Compound  Case  Method  Remark  Te 3d core-level shift (CLS) referenced to the ideal bulk crystal [eV]
CdTe  Cl atom occupying a Te lattice site neighboring a H interstitial defect ($\mathrm{Cl_{Te}}$–$\mathrm{H_{i}}$), charge 0, atom: Te with 4 Cd at 2.84 to 2.86 Å, 4.6 Å from the defect  PBEsol ΔSCF on r²SCAN geometries  such values missed their lab check, which had only other elements  0.07